{"formula": "bare W(110) slab", "case": "inhibitor layer of acetone (bound by acetone → C3H5O* + ½ H2), slab cell with a surface area of 1.48 nm²", "xc": "RPBE//r²SCAN+rVV10", "remark": "r2SCAN+rVV10 missed its lab check on layers' densities and losses", "saturation coverage θ_sat (filled until no sites remain or further molecules gain over 1.9 eV less than the first) [molecules per nm²]": 4.7}
{"formula": "amorphous InGaZnO₄ (a-InGaZnO₄)", "case": "O atom (bonded to 2 In and 1 Ga; 2.57 Å from the defect) at interstitial H (charge -1; as H on metal; nearest metals In at 1.9 Å, In at 2.0 Å, Ga at 3.2 Å, Ga at 3.3 Å and Ga at 3.4 Å)", "xc": "DFT-r2SCAN", "remark": "such values missed their lab check; a learned potential made the glass; usually not the lowest form at this charge; includes a lasting rearrangement of the glass; the sign means little, as η is near 1", "nuclear quadrupole coupling constant C_Q of ¹⁷O [MHz]": -2.40, "electric field gradient asymmetry parameter": 0.95}
{"formula": "wurtzite AlN", "sg": "P63mc", "case": "interstitial Al, charge +2, spin 1/2, about C3v symmetry, nucleus: N with 5 Al at 1.83 to 2.21 Å, 1.83 Å from the atom with the most spin, mean of 3 alike", "xc": "PBEsol on HSE06 geometries", "remark": "this charge is never the stable one", "¹⁴N isotropic hyperfine coupling constant [MHz]": 17.9, "¹⁴N anisotropic hyperfine constant b (A∥ = a + 2b) [MHz]": 1.45, "¹⁴N NQCC [MHz]": -0.10, "N↑ − N↓ in the atom's Voronoi cell [electrons]": 0.034}
{"formula": "CH₃CH(CH₃)CH₃* on Ru(101̄5)", "xc": "optB88-vdW//rev-vdW-DF2", "remark": "the same calculation in rev-vdW-DF2 missed its lab check on binding energies", "Gibbs adsorption energy within the harmonic approximation at 200 °C and 10 Pa [eV]": 0.39, "Gibbs adsorption energy within the harmonic approximation at 300 °C and 10 Pa [eV]": 0.63, "Gibbs adsorption energy within the harmonic approximation at 400 °C and 10 Pa [eV]": 0.86}